Calculated properties

formula; space group; system; functional; remark; result
rutile-type TiO2 with 1 substitutional Ba on the Ti sublattice and 1 vacancy on the O sublattice per 8-formula-unit cell; -; lowest arrangement found, stress-free, space group Cm, the ideal rutile cell's axes a ≤ b, single domain at 0 K and fixed strain; r2SCAN+rVV10 with PBEsol's Born charges and ε∞; "this method missed its lab check; the rutile cell is partly reconstructed; undoped rutile TiO2 comes out much too soft"; "effective k value along c over ±1 MV/cm 28.4; change in c-axis polarization on applying 1 MV/cm along c with the stiffer polarity 2.42 μC/cm²; dielectric energy density at 1 MV/cm along the stiffer of the ±c directions 1.20 J/cm³; electric polarisation induced by a 1 MV/cm field in the more polarisable sense of the c axis 2.43 μC/cm²; stored energy density W at E = 1 MV/cm (E ∥ c, softer sense) 1.21 J/cm³"
monoclinic ZrO2; P21/c; Sn on Zr's site, charge 0; r²SCAN; such values missed their lab check; initial-state O 1s core-level binding energy shift relative to the pristine crystal for an atom 3.6 Å from the defect center 0.01 eV
an O vacancy in amorphous In-Ga-Zn oxide (In:Ga:Zn = 4:2:3); -; 168-atom sample no. 4; HISS + transition-state theory with r2SCAN prefactors; "a learned potential made the glass; not checked against measurements"; "activation energy of the defect diffusion coefficient, charge +2, 100–400 °C 1.30 eV; log10 of the frequency factor D0 for diffusion in cm²/s, charge +2, 100–400 °C -1.8"
adsorption system of MoF6 on hydroxylated HfO2(-111) (monoclinic phase), 2.3 terminal and 2.3 bridging OH nm^-2; -; coverage 0.76 per nm², intact; r2SCAN+rVV10; partly dissociated, with a bond stretched by over 18%; "d_min(F_ads-Hf_surf) 2.08 Å; d_min(Mo_ads-O_surf) 1.95 Å; shortest O-H···F hydrogen bond length, from surface H to acceptor F 2.17 Å; largest adsorption-induced change in Mo-F bond length 0.346 Å"
polar orthorhombic (Pca21) Hf0.5Zr0.5O2 with Al on 6.25% of the cation sites and compensating vacancies on 1.56% of the O sites; -; (111) film at +2% biaxial strain, one quasi-random Hf15Zr15Al2O63 cell, single domain, axis 1 the long one and 3 along the polarization as counted from fluorite; r2SCAN+rVV10; not checked against measurements; substrate-clamped piezoelectric constant d33,f in the out-of-plane direction 3.00 pm/V
P + Ti system (two neutral atoms in free space); -; lowest electronic state found, head-on collision, by centre-of-mass energy; scalar-relativistic MP2; "not checked against measurements; less sure, as one determinant describes the pair poorly"; "classical turning point at 1 eV 1.660 Å; classical turning point at 3 eV 1.574 Å"
cubic diamond (C); -; Be(C), net spin 2 μB at charge 0 and 1 μB at charge -1; DD-r2SCAN; "the spin is unsure; the carrier changes its orbital on the way; from an extrapolated curve; such barriers missed their lab check, and real ones can be far lower"; classical hole capture barrier at charge -1 from the configuration coordinate diagram 1.06 eV
cubic In2O3; -; Fe(In), charge 0, spin 5/2, on the In site with 6 O at a mean 2.19 Å, about C2 symmetry, nucleus: In with 6 O at 2.13 to 2.24 Å, 3.82 Å from the atom with the most spin, mean of 2 alike; HSE; the isotropic part lacks core polarization; "A(¹¹⁵In) principal value (smallest in magnitude) 1.12 MHz; intermediate-magnitude principal value of the ¹¹⁵In hyperfine tensor 1.29 MHz; ¹¹⁵In HFC tensor principal value of greatest magnitude 3.17 MHz"
amorphous In-Ga-Zn oxide (In:Ga:Zn = 2:1:3); -; "In atom (neighbours O at 2.11, 2.13, 2.16, 2.19 and 2.19 Å; nearest metal Zn at 2.93 Å; 2.36 Å from the defect) at an O vacancy (charge +1; the missing O was bonded to 2 In and 2 Zn; nearest metals In at 1.9 Å, Zn at 2.1 Å, In at 2.4 Å, Zn at 2.5 Å and Zn at 3.5 Å)"; HSE06 on r2SCAN geometries; "a learned potential made the glass; this form is never the stable one in HSE06"; "s-channel spin population in the atom's projector augmented-wave sphere 0.002 electrons; p spin population ρp inside the atom's PAW sphere 0.003 electrons; d-orbital spin population in the atom's PAW sphere 0.003 electrons"
Al2SiO5 glass; -; reaction Si-O + H2O → Si-OH + H-O of one molecule with one Si-O bond, at one 1.61 Å bond picked as typical, with the attacked Si bonded to 4 O, and the leaving O to 2 Si at an angle of 144° to the bond; r2SCAN+rVV10; "barely checked against measurements; a learned potential made the glass; other bonds change too; probably about 0.2 eV too low, to judge by coupled cluster on molecules; the search is unsure in glasses with a metal; the highest of 2 saddles; a higher saddle may lie on the way"; barrier height ΔE‡ relative to the infinitely separated molecule and glass 1.21 eV
InGaZnO4 in the amorphous phase; -; "O atom (bonded to 2 In and 1 Ga; 2.86 Å from the defect) at an O vacancy (charge 0; the missing O was bonded to 2 Ga and 1 Zn; nearest metals Ga at 1.1 Å, Zn at 2.1 Å, Ga at 2.8 Å, Ga at 3.0 Å and Ga at 3.2 Å)"; r²SCAN; "such values missed their lab check; a learned potential made the glass"; "¹⁷O NMR quadrupolar coupling parameter C_Q 5.25 MHz; η (EFG) 0.40"
gaseous Se(SMe)2; -; name: bis(methanethiolato)selenium; binary-encounter-Bethe (BEB) theory on Hartree-Fock orbitals with an ωB97M-V threshold; not checked against measurements; "Maxwellian electron-impact ionization rate coefficient at Te = 2 eV 8e-16 m³/s; Maxwellian electron-impact ionization rate coefficient at Te = 3 eV 5.4e-15 m³/s; Maxwellian electron-impact ionization rate coefficient at Te = 5 eV 3e-14 m³/s; Maxwellian electron-impact ionization rate coefficient at Te = 10 eV 1.4e-13 m³/s"
Si; -; O(i)–Al(Si) center, charge 0, spin 1/2, about Cs symmetry, nucleus: Si with 4 Si at 2.35 to 2.36 Å, 5.74 Å from the atom with the most spin; r2SCAN on HSE06 geometries; "this charge is never the stable one; probably depends on the cell's size; sensitive to the k-mesh"; spin density integrated over the atom's Voronoi cell 0.015 electrons
V_O in a-In-Ga-Zn-O (In:Ga:Zn = 5:1:3); -; mean over samples, Fermi level at the conduction band minimum, against ½O2; HSE06 (relaxed in HSE06); "a learned potential made the glass; not checked against measurements"; "minimum formation energy among the sites for charge +2 1.49 eV; minimum formation energy among the sites for charge 0 2.41 eV"
Al2O3; R-3c; corundum-type structure, in tension along [10-10], other stresses relaxed; r²SCAN; -; tensile modulus at low strain 433 GPa
the gas-phase reaction Se(NEt2)2 → SeH(NEt2) + EtN=CHMe; -; -; ωB97M(2)//PBE0-D3(BJ); not checked against measurements; single-step enthalpy barrier at 298 K 207.8 kJ/mol